{"formula": "FePd3 (11-20) surface", "sg": "R-3m, No. 166", "case": "slab thickness = 4.1 Å", "xc": "r2SCAN+rVV10", "total magnetic moment per atom [Bohr magnetons per atom]": 1.1}
{"formula": "Hf2ZrTiS8", "sg": "P3m1, No. 156", "xc": "r2SCAN+D3(BJ)", "lattice parameter a [Å]": 3.592, "unit-cell parameter c [Å]": 23.26}